Calculated properties

| crystal | symmetry | case | theory | remark | result |
|---|---|---|---|---|---|
| nitrogen substituting for oxygen in amorphous indium gallium zinc oxide (In:Ga:Zn = 2:1:1) | - | O site, pre-defect bonds 1.99/2.02 Å to Zn and 2.15/2.17 Å to In, E$_F$ = E$_C$, vs. ½N$_2$ and ½O$_2$ | HSE06 (relaxed in HSE06) | a learned potential made the glass; not checked against measurements, and a related check on crystals missed; one site in one model | E^f (q = +1) 6.38 eV; E^f (q = 0) 4.92 eV; E^f (q = -1) 3.93 eV |
| polar o-Hf$_{0.5}$Zr$_{0.5}$O$_2$ co-doped on the cation sublattice with Gd (12.5%) and Nb (12.5%) | - | zero pressure, one Hf$_{12}$Zr$_{12}$Gd$_4$Nb$_4$O$_{64}$ SQS | r²SCAN+rVV10 | - | density 8.007 g/cc; ω$_{eff}$ of the polar phonons 287 1/cm |
| gaseous ZrCl3(NHtBu) | - | name: (tert-butylamido)trichlorozirconium | PBE0-D3(BJ)//ωB97X-D3(BJ) | not checked against measurements | ionisation energy (vertical) 9.18 eV; adiabatic ionization energy 8.61 eV; vertical electron affinity (VEA) 0.56 eV; adiabatic electron affinity (EA_a) 0.99 eV; first VDE of the corresponding monoanion 1.53 eV |
| HF$_2$⁻-induced Ge–O bond breaking in the oxidized-SiGe model compound Ge(OH)$_2$F-OSiH$_3$ in water | - | 3 additional explicit H₂O, etchant at 1 mol L⁻¹, associative reaction path | ωB97M-V/C-PCM//B3LYP-D4 | this method missed its lab check; in ωB97M-V/SMD it lies below a neighboring minimum, so is no barrier from that side | TS3 free energy referenced to the free reactants (H transfer, 25 °C) -12.1 kJ mol⁻¹ |
| alpha-AlF3 | R-3c | Mo on Al's site, with the pure elements as reservoirs | HSE | a hybrid suits this metal reservoir poorly; not checked against measurements | formation energy at the VBM for charge state -1 14.82 eV |
| HfO$_2$ (polar orthorhombic Pca2₁) doped with Er on 6.25% of the cation sublattice and charge-balanced by vacancies on 1.56% of O sites | - | unstressed, a single quasi-random Hf$_{30}$Er$_2$O$_{63}$ supercell, uniform P reversal in which polar and spacer layers trade places | r²SCAN | not checked against measurements | total energy change on polarization reversal with the dopant configuration frozen 14.9 meV per formula unit; spontaneous polarization P$_s$ (half the switched charge along c) 47.5 μC cm⁻² |
| isolated system of one neutral chromium atom and one neutral copper atom | - | zero of energy at infinitely separated atoms, lowest electronic state obtained | scalar-relativistic Hartree-Fock | not checked against measurements | potential energy of interaction with the atoms 2 Å apart 1.511 eV; potential energy of interaction with the atoms 2.2 Å apart 0.606 eV |
| Fe$_3$Al$_2$Si$_4$ | Cmcm | r²SCAN meta-GGA geometry, axes labelled b, c, a from longest to shortest | HSE06 + Boltzmann transport with a constant mean free path | not checked against measurements | orbital MR (B ⊥ I, Bλ = 100 T nm, three-axis average) 0.43 %; orbital MR (B ⊥ I, Bλ = 1000 T nm, three-axis average) 30 %; orbital LMR at B × MFP = 100 T nm (mean of three axes) 0.12 %; orbital LMR at B × MFP = 1000 T nm (mean of three axes) 4.4 % |